Calculated properties

Calculations on cubic TiVMoRu [F4̄3m] (lattice parameters set to TiVMoCo values) with SG4 yield a density of states within about 0.2 eV of the Fermi level of 0.684 states/eV per atom, a mean Fermi velocity of 4.497 10⁵ m/s, a Drude plasma energy (mean over directions) of 6.240 eV and a resistivity times mean free path, ρλ (mean over directions) of 7.307 10⁻¹⁶ Ω m².
With MS-PBEl, we obtain for orthorhombic PtRh₂Zn [Cmmm] a density of states within about 0.2 eV of the Fermi level of 0.854 states/eV per atom and a mean Fermi velocity of 4.554 10⁵ m/s.
Calculations on tetragonal LaCoP [I4₁md] ((001) plane strained biaxially by +1.6%, remaining dimensions unchanged) with BEEF-vdW yield a density of states within about 0.2 eV of the Fermi level of 1.054 states/eV per atom, an energy relative to the unstrained cell of 6.994 meV/atom and a mean in-plane stress, positive in tension of 3.612 GPa.
With r²SCAN, we obtain for hexagonal PtCu₅ [P6̄2m] a density of states within about 0.2 eV of the Fermi level of 0.341 states/eV per atom, a Drude plasma energy (mean over directions) of 6.868 eV, a Drude plasma energy (in the basal plane) of 7.060 eV, a Drude plasma energy (along c) of 6.466 eV, a resistivity times mean free path, ρλ (mean over directions) of 8.435 10⁻¹⁶ Ω m² and a resistivity times mean free path, ρλ (in the basal plane) of 7.982 10⁻¹⁶ Ω m².
Calculations on tetragonal MgRh₂NiC [P4/mmm] with LDA yield a density of states within about 0.2 eV of the Fermi level of 0.244 states/eV per atom.
Calculations on trigonal Mo₃S₄Se₂ [P3m1] with MGGAC yield a density of states within about 0.2 eV of the Fermi level of 0.424 states/eV per atom.
With GGA-PBEsol, we obtain for rhombohedral CoCu₃ [R3̄m] (lattice parameters set to CoPt₃ values) a density of states within about 0.2 eV of the Fermi level of 0.798 states/eV per atom, a mean Fermi velocity of 3.818 10⁵ m/s, a spin polarisation near the Fermi level of -56.59 % and a largest spin moment on one atom of 1.841 μB.
With LAK, we obtain for Rh2Cu3 [R-3m] a density of states within about 0.2 eV of the Fermi level of 0.838 states/eV per atom, a spin polarisation near the Fermi level of -68.73 % and a largest spin moment on one atom of 1.083 μB.